First-principles data

DFT-r2SCAN gives an O atom (bonded to 1 In and 2 Ga; 2.89 Å from the defect) at interstitial H (charge -1; as a hydroxyl; nearest metals In at 2.4 Å, Ga at 2.4 Å, Ga at 2.5 Å, Ga at 2.8 Å and Ga at 3.1 Å) in amorphous In-Ga-O with In:Ga = 1:1 (remark: such values missed their lab check; a learned potential made the glass; it may ionize in a larger cell; metals trap two of the electrons, and in HSE06 such forms are almost never as stable as charge +1) a ¹⁷O quadrupolar coupling constant C_Q of 4.14 MHz and a η<sub>Q</sub> of 0.83.
HSE06 on r²SCAN geometries predicts that an O atom (bonded to 2 Ga and 2 Zn at 1.87 to 2.17 Å) in amorphous Ga-Zn-O with Ga:Zn = 2:1 (sample 5, generated by quenching, no defect introduced) (remark: such values missed their lab check; a learned potential made the glass) has a ¹⁷O quadrupolar coupling constant C_Q of -4.61 MHz.
DFT-r2SCAN predicts that an O atom (bonded to 1 In, 1 Ga and 2 Zn; 3.05 Å from the defect) at an O vacancy holding one H (charge +1; as H on metal; the missing O was bonded to 1 In and 2 Zn; nearest metals Zn at 1.9 Å, Zn at 2.0 Å, In at 2.1 Å, In at 3.3 Å and Ga at 3.4 Å) in amorphous mixed oxide of indium, gallium and zinc in the atomic proportions 3:1:2 (remark: such values missed their lab check; a learned potential made the glass; the sign means little, as η is near 1) has a ¹⁷O quadrupolar coupling constant C_Q of 1.94 MHz and a η<sub>Q</sub> of 0.97.
LAK on r²SCAN geometries predicts that an O atom (bonded to 2 Ga and 2 Zn; 3.76 Å from the defect) at interstitial H (charge +1; as a hydroxyl; nearest metals Zn at 2.5 Å, Ga at 2.5 Å, Ga at 2.6 Å, Zn at 2.6 Å and Ga at 2.7 Å) in amorphous In-Ga-Zn oxide (In:Ga:Zn = 1:4:1) (remark: such values missed their lab check; a learned potential made the glass) has a ¹⁷O quadrupolar coupling constant C_Q of -2.02 MHz.
DFT-r2SCAN predicts that an O atom (neighbours Zn at 1.87 Å (which has 4 O), Zn at 1.88 Å (4 O), Zn at 1.93 Å (4 O); 2.84 Å from the defect) at an O vacancy with one H 3.9 Å away (charge -1; as H on metal; the missing O was bonded to 4 Zn; the metals nearest to the vacant site are Zn at 1.6 Å, Zn at 1.8 Å, Zn at 1.9 Å, Zn at 2.1 Å and Zn at 2.9 Å) in amorphous Ga-Zn oxide (Ga:Zn = 1:2) (remark: such values missed their lab check; a learned potential made the glass; it may ionize in a larger cell; metals trap two of the electrons, and in HSE06 such forms are almost never as stable as charge +1) has a ¹⁷O quadrupolar coupling constant C_Q of 4.36 MHz and a η<sub>Q</sub> of 0.58.
HSE06 on r²SCAN geometries predicts that an O atom (bonded to 3 In; 3.32 Å from the defect) at interstitial H (charge -1; as H on metal; nearest metals In at 1.9 Å, In at 1.9 Å, In at 2.8 Å, Ga at 3.0 Å and Ga at 3.1 Å) in amorphous In-Ga-Zn oxide (In:Ga:Zn = 2:3:1) (remark: such values missed their lab check; a learned potential made the glass; usually not the lowest form at this charge; includes a lasting rearrangement of the glass) has a ¹⁷O quadrupolar coupling constant C_Q of 5.34 MHz.
DFT-r2SCAN gives an O atom (bonded to 4 Zn; 3.90 Å from the defect) at an O vacancy holding one H (charge -1; as H on metal; the missing O was bonded to 1 Ga and 3 Zn; nearest metals Zn at 1.5 Å, Ga at 1.7 Å, Zn at 2.0 Å, Zn at 2.3 Å and Ga at 3.5 Å) in amorphous In-Ga-Zn oxide (In:Ga:Zn = 1:3:6) (remark: such values missed their lab check; a learned potential made the glass; metals trap two of the electrons, and in HSE06 such forms are almost never as stable as charge +1) a ¹⁷O quadrupolar coupling constant C_Q of 4.51 MHz and a η<sub>Q</sub> of 0.31.
DFT-r2SCAN gives an O atom (bonded to 3 In; 2.64 Å from the defect) at an O vacancy holding one H (charge -1; as H on metal; the missing O was bonded to 3 In; nearest metals In at 1.7 Å, In at 2.3 Å, In at 2.5 Å, In at 3.0 Å and In at 3.0 Å) in amorphous In-Zn-O with In:Zn = 2:1 (remark: such values missed their lab check; a learned potential made the glass; the structure isn't a minimum in HSE06; it may ionize in a larger cell; metals trap two of the electrons, and in HSE06 such forms are almost never as stable as charge +1) a ¹⁷O quadrupolar coupling constant C_Q of 4.95 MHz and a η<sub>Q</sub> of 0.61.
LAK on r²SCAN geometries gives an O atom (bonded to 2 In, 1 Ga and 1 Zn; to 1 In, 1 Ga and 1 Zn without the defect; 3.60 Å from the defect) at an O vacancy with one H 2.3 Å away (charge +1; as H on metal; the missing O was bonded to 1 In, 1 Ga and 2 Zn; the metals nearest to the vacant site are Ga at 2.0 Å, Zn at 2.2 Å, Zn at 2.4 Å, In at 3.0 Å and Ga at 3.1 Å) in a-InGaZnO<sub>4</sub> (remark: such values missed their lab check; a learned potential made the glass; the sign means little, as η is near 1) a ¹⁷O quadrupolar coupling constant C_Q of -2.42 MHz.
HSE06 on r²SCAN geometries predicts that an O atom (bonded to 4 In at 2.10 to 2.26 Å) in amorphous In-Zn oxide (In:Zn = 5:1) (defect-free, quenched sample 7) (remark: such values missed their lab check; a learned potential made the glass) has a ¹⁷O quadrupolar coupling constant C_Q of 2.71 MHz.
DFT-r2SCAN gives an O atom (bonded to 2 In, 1 Ga and 1 Zn at 2.00 to 2.19 Å) in amorphous mixed oxide of indium, gallium and zinc in the atomic proportions 1:2:1 (sample 8, generated by quenching, no defect introduced) (remark: such values missed their lab check; a learned potential made the glass) a ¹⁷O quadrupolar coupling constant C_Q of 1.76 MHz and a η<sub>Q</sub> of 0.79.
HSE06 on r²SCAN geometries gives an O atom (bonded to 3 In and 1 Zn at 1.99 to 2.18 Å) in amorphous mixed oxide of indium, gallium and zinc in the atomic proportions 10:1:1 (sample 7, generated by quenching, no defect introduced) (remark: such values missed their lab check; a learned potential made the glass) a ¹⁷O quadrupolar coupling constant C_Q of 1.58 MHz.
DFT-r2SCAN gives an O atom (bonded to 1 In and 3 Zn; 3.20 Å from the defect) at an O vacancy (charge 0; the missing O was bonded to 2 In and 2 Zn; nearest metals Zn at 1.6 Å, Zn at 1.8 Å, In at 1.8 Å, In at 2.5 Å and Zn at 3.7 Å) in amorphous mixed oxide of indium, gallium and zinc in the atomic proportions 3:1:1 (remark: such values missed their lab check; a learned potential made the glass) a ¹⁷O quadrupolar coupling constant C_Q of -1.33 MHz and a η<sub>Q</sub> of 0.51.
HSE06 on r²SCAN geometries gives an O atom (bonded to 3 Ga; 3.07 Å from the defect) at an O vacancy with one H 3.9 Å away (charge +1; as H on metal; the missing O was bonded to 3 Ga; the metals nearest to the vacant site are Ga at 1.8 Å, Ga at 2.1 Å, Ga at 2.4 Å, Ga at 2.9 Å and Ga at 3.2 Å) in amorphous Ga-Zn-O with Ga:Zn = 5:1 (remark: such values missed their lab check; a learned potential made the glass) a ¹⁷O quadrupolar coupling constant C_Q of 6.24 MHz.
LAK on r²SCAN geometries predicts that an O atom (bonded to 2 In and 2 Zn; 3.34 Å from the defect) at an O vacancy holding one H (charge +1; as H on metal; the missing O was bonded to 1 In and 3 Zn; nearest metals Zn at 1.8 Å, Zn at 1.8 Å, Zn at 2.0 Å, In at 2.4 Å and Ga at 3.6 Å) in amorphous mixed oxide of indium, gallium and zinc in the atomic proportions 1:1:4 (remark: such values missed their lab check; a learned potential made the glass) has a ¹⁷O quadrupolar coupling constant C_Q of -1.61 MHz.
LAK on r²SCAN geometries predicts that an O atom (bonded to 2 In and 2 Zn; 3.82 Å from the defect) at interstitial H (charge -1; as a hydroxyl; nearest metals Zn at 2.5 Å, In at 2.5 Å, Zn at 2.5 Å, Zn at 2.6 Å and In at 2.7 Å) in amorphous mixed oxide of indium, gallium and zinc in the atomic proportions 2:1:3 (remark: such values missed their lab check; a learned potential made the glass; it may ionize in a larger cell; metals trap two of the electrons, and in HSE06 such forms are almost never as stable as charge +1) has a ¹⁷O quadrupolar coupling constant C_Q of 1.28 MHz.
LAK on r²SCAN geometries predicts that an O atom (bonded to 2 In, 1 Ga and 2 Zn; 3.29 Å from the defect) at an O vacancy with one H 3.1 Å away (charge -1; as H on metal; the missing O was bonded to 2 Ga and 1 Zn; the metals nearest to the vacant site are In at 1.8 Å, Zn at 2.1 Å, Ga at 2.7 Å, In at 3.0 Å and Ga at 3.1 Å) in amorphous mixed oxide of indium, gallium and zinc in the atomic proportions 1:1:2 (remark: such values missed their lab check; a learned potential made the glass; it may ionize in a larger cell; metals trap two of the electrons, and in HSE06 such forms are almost never as stable as charge +1) has a ¹⁷O quadrupolar coupling constant C_Q of -1.36 MHz.
HSE06 on r²SCAN geometries gives an O atom (neighbours Ga at 1.86 Å (which has 4 O), Ga at 1.88 Å (4 O), Zn at 2.04 Å (4 O); 3.5 Å from the defect) at an O vacancy (charge 0; the missing O was bonded to 2 Ga and 1 Zn; nearest metals Ga at 1.2 Å, Ga at 1.7 Å, Zn at 2.7 Å, Ga at 3.1 Å and Zn at 3.3 Å) in amorphous Ga-Zn-O with Ga:Zn = 1:1 (remark: such values missed their lab check; a learned potential made the glass) a ¹⁷O quadrupolar coupling constant C_Q of 4.18 MHz and a η<sub>Q</sub> of 0.31.
DFT-r2SCAN gives an O atom (bonded to 1 In and 3 Zn; 3.00 Å from the defect) at an O vacancy (charge 0; the missing O was bonded to 4 Zn; nearest metals Zn at 1.4 Å, Zn at 1.6 Å, Zn at 1.7 Å, Zn at 2.3 Å and Zn at 3.1 Å) in amorphous In-Zn-O with In:Zn = 1:2 (remark: such values missed their lab check; a learned potential made the glass) a ¹⁷O quadrupolar coupling constant C_Q of -2.96 MHz and a η<sub>Q</sub> of 0.47.
DFT-r2SCAN predicts that an O atom (bonded to 2 In and 2 Zn; 3.40 Å from the defect) at an O vacancy holding one H (charge -1; as H on metal; the missing O was bonded to 2 In, 1 Ga and 1 Zn; nearest metals Ga at 2.1 Å, In at 2.1 Å, Zn at 2.5 Å, In at 2.5 Å and In at 3.6 Å) in amorphous In-Ga-Zn oxide (In:Ga:Zn = 3:2:1) (remark: such values missed their lab check; a learned potential made the glass; metals trap two of the electrons, and in HSE06 such forms are almost never as stable as charge +1; includes a lasting rearrangement of the glass) has a ¹⁷O quadrupolar coupling constant C_Q of 2.03 MHz and a η<sub>Q</sub> of 0.09.
HSE06 on r²SCAN geometries predicts that an O atom (bonded to 2 In and 1 Ga at 1.78 to 2.14 Å) in amorphous In-Ga-O with In:Ga = 2:1 (sample 8, generated by quenching, no defect introduced) (remark: such values missed their lab check; a learned potential made the glass) has a ¹⁷O quadrupolar coupling constant C_Q of 5.52 MHz.
DFT-r2SCAN gives an O atom (bonded to 1 In and 2 Ga; 2.52 Å from the defect) at an O vacancy holding one H (charge -1; as H on metal; the missing O was bonded to 2 In and 1 Ga; nearest metals In at 1.9 Å, In at 1.9 Å, Ga at 1.9 Å, In at 3.3 Å and Ga at 3.5 Å) in amorphous In-Ga-O with In:Ga = 1:2 (remark: such values missed their lab check; a learned potential made the glass; metals trap two of the electrons, and in HSE06 such forms are almost never as stable as charge +1) a ¹⁷O quadrupolar coupling constant C_Q of 6.08 MHz and a η<sub>Q</sub> of 0.38.
DFT-r2SCAN gives an O atom (bonded to 1 In and 3 Zn; 3.15 Å from the defect) at an O vacancy (charge 0; the missing O was bonded to 1 In and 3 Zn; nearest metals In at 1.9 Å, Zn at 2.0 Å, Zn at 2.3 Å, Zn at 2.4 Å and In at 2.9 Å) in amorphous In-Zn-O with In:Zn = 1:1 (remark: such values missed their lab check; a learned potential made the glass; it may ionize in a larger cell) a ¹⁷O quadrupolar coupling constant C_Q of -1.68 MHz and a η<sub>Q</sub> of 0.69.
HSE06 on r²SCAN geometries predicts that an O atom (bonded to 2 In and 2 Zn; 3.30 Å from the defect) at interstitial H (charge +1; as a hydroxyl; nearest metals Zn at 2.4 Å, Ga at 2.6 Å, Zn at 2.6 Å, Zn at 2.7 Å and In at 2.8 Å) in amorphous mixed oxide of indium, gallium and zinc in the atomic proportions 5:1:6 (remark: such values missed their lab check; a learned potential made the glass) has a ¹⁷O quadrupolar coupling constant C_Q of 1.47 MHz.
LAK on r²SCAN geometries gives an O atom (bonded to 3 Ga; 2.76 Å from the defect) at an O vacancy with two H 4.2 and 7.2 Å away (charge +2; as one H on metal and a hydroxyl; the missing O was bonded to 3 Ga; the metals nearest to the vacant site are Ga at 1.9 Å, Ga at 2.2 Å, Ga at 2.3 Å, Ga at 3.0 Å and Ga at 3.0 Å) in amorphous In-Ga oxide (In:Ga = 1:5) (remark: such values missed their lab check; a learned potential made the glass) a ¹⁷O quadrupolar coupling constant C_Q of 5.42 MHz.
DFT-r2SCAN gives an O atom (bonded to 1 Ga and 2 Zn; 2.87 Å from the defect) at an O vacancy with one H 2.3 Å away (charge -1; as H on metal; the missing O was bonded to 1 Ga and 3 Zn; the metals nearest to the vacant site are Zn at 1.3 Å, Ga at 1.5 Å, Zn at 2.0 Å, Zn at 2.4 Å and Zn at 3.5 Å) in amorphous Ga-Zn-O with Ga:Zn = 1:5 (remark: such values missed their lab check; a learned potential made the glass; metals trap two of the electrons, and in HSE06 such forms are almost never as stable as charge +1) a ¹⁷O quadrupolar coupling constant C_Q of 3.19 MHz and a η<sub>Q</sub> of 0.25.
HSE06 on r²SCAN geometries predicts that an O atom (bonded to 3 Ga at 1.86 to 1.95 Å) (the higher in coupling of 2 such) in a-Ga<sub>2</sub>O<sub>3</sub> (sample 6, generated by quenching, no defect introduced) (remark: such values missed their lab check; a learned potential made the glass) has a ¹⁷O quadrupolar coupling constant C_Q of 6.28 MHz.
DFT-r2SCAN gives an O atom (bonded to 3 In; to 4 In without the defect; 3.63 Å from the defect) at interstitial H (charge +1; as a hydroxyl; nearest metals In at 2.4 Å, In at 2.7 Å, In at 2.7 Å, In at 2.8 Å and In at 2.8 Å) in a-In<sub>2</sub>O<sub>3</sub> (remark: such values missed their lab check; a learned potential made the glass) a ¹⁷O quadrupolar coupling constant C_Q of 3.46 MHz and a η<sub>Q</sub> of 0.60.